Simulation summary

amorphous-phase Si4O5N2, one CH4 molecule, most stable site in a single supercell, center 2.63 Å from the nearest unperturbed host atom, shortest guest–host distance d(H–O) = 2.17 Å | rev-vdW-DF2 on r2SCAN+rVV10 geometries (remark: not checked against measurements; a learned potential made the glass) | insertion energy (from the gas phase, negative when bound): 0.19 eV